DFT results

Compound & System & Theory & Remark & Result \\
\hline
amorphous oxide with a metal composition of In:Ga:Zn = 1:3:2 & O atom (bonded to 3 Ga; 2.44 Å from the defect) at an O vacancy (charge 0; the missing O was bonded to 1 Ga and 3 Zn; nearest metals Zn at 1.2 Å, Ga at 1.4 Å, Zn at 3.0 Å, Zn at 3.2 Å and Ga at 3.2 Å) & LAK on r2SCAN geometries & such values missed their lab check; a learned potential made the glass; includes a lasting rearrangement of the glass & quadrupole coupling C_Q of ¹⁷O 4.29 MHz \\
amorphous indium-gallium oxide (1:1 In:Ga) & O atom (bonded to 1 In and 2 Ga; 3.74 Å from the defect) at interstitial H (charge +1; as a hydroxyl; nearest metals In at 2.6 Å, In at 2.6 Å, In at 3.0 Å, In at 3.4 Å and In at 3.4 Å) & r2SCAN & such values missed their lab check; a learned potential made the glass & quadrupole coupling C_Q of ¹⁷O 5.08 MHz; field-gradient asymmetry η 0.20 \\
amorphous indium-gallium oxide (1:5 In:Ga) & O atom (bonded to 1 In and 2 Ga at 1.85 to 2.16 Å), defect-free, melt-quenched sample 4 & r2SCAN & such values missed their lab check; a learned potential made the glass & quadrupole coupling C_Q of ¹⁷O 5.90 MHz; field-gradient asymmetry η 0.12 \\
amorphous oxide with a metal composition of In:Ga:Zn = 10:1:1 & O atom (bonded to 3 In; to 4 In without the defect; 3.47 Å from the defect) at an O vacancy holding two H (charge +2; as one H on metal and a hydroxyl; the missing O was bonded to 2 In and 1 Ga; nearest metals Ga at 1.8 Å, In at 2.0 Å, In at 2.3 Å, In at 3.2 Å and In at 3.5 Å) & HSE06 on r2SCAN geometries & such values missed their lab check; a learned potential made the glass & quadrupole coupling C_Q of ¹⁷O 2.53 MHz \\